## CaSnO3 [P4/mbm, #127]
N12-SX results
calculated band gap Eg: 4.1 eV
expt.: CaSnO3 (perovskite, Pnma): optical gap 4.44 eV

## TiNBr [R-3m, #166], under biaxial strain of +1.5% in the (0001) plane, other dimensions fixed
GW (G0W0@HSE06) results
calculated band gap Eg: 1.9 eV

## AlTa2Nb4 [C2/m, #12]
GGA-PBEsol results
calculated band gap Eg: 0.0 eV

## TiV3C3 [R3m, #160], under biaxial strain of +3% in the (0001) plane
LDA results
calculated band gap Eg: 0.0 eV

## SiO2 [P6322, #182], -2.4% axial strain along [11-20] at fixed cross-section
DSH results
calculated band gap Eg: 10.6 eV
expt.: unstrained SiO2 (amorphous, fused silica): band gap 9.0 eV (298 K)

## CuNbO3 [C2/m, #12], +1% uniaxial strain parallel to [001]
HSE06 results
calculated band gap Eg: 2.3 eV
expt.: unstrained CuNbO3 (C2/m): band gap 2.0 eV (approximate value)

## ordered HfZr0.25Ti0.75O [Cm, #8], under biaxial strain of -1.6% in the (010) plane
GGA-PBEsol results
calculated band gap Eg: 0.0 eV

## Ti3GaC [Pm-3m, #221], under biaxial strain of +1.5% in the (001) plane
HSEsol+SOC results
calculated band gap Eg: 0.0 eV

## Mn3Ag2 [I4/mmm, #139]
optB86b-vdW results
remark: doubtful
calculated band gap Eg: 0.0 eV

## LiTaS3 [Pnma, #62], under biaxial strain of +2% in the (010) plane
GW (G0W0@r2SCAN) results
calculated band gap Eg: 1.8 eV

## BaMg2Pd [Cmcm]
HSE06 results
calculated band gap Eg: 0.0 eV

## SrTi2HfO6 [P-6m2, #187]
rMS-RPBEl results
calculated band gap Eg: 0.0 eV